Task: estimate the PBEsol result for the (010) face of CuCoGeSi in No. 26 (5.7 Å slab).
Answer: work function Φ 4.1 eV

Q: What does r2SCAN give for a two-dimensional (2D) nanosheet of ZrSeTe in No. 156 (number of layers: 3) (remark: doubtful)?
A: The work function Φ is 5.0 eV.